Formula; Symmetry; Case; Method; Result
GaRhO3; Cmc21; -; r²SCAN+rVV10; "electron affinity of the monolayer 4.05 eV; single-layer thickness (outermost atoms, center to center) 5.24 Å; basal spacing of the crystal 6.84 Å; min. interlayer contact length 2.73 Å"
Ca2AlTaO6; P21/c; (010) slab, terminated by half a plane of O, with half a plane of O, Ca, O, AlTa, O, Ca and 2 O beneath; DFT (r2SCAN); shift of the outer O atoms toward the vacuum, relative to the slab midplane -0.01 Å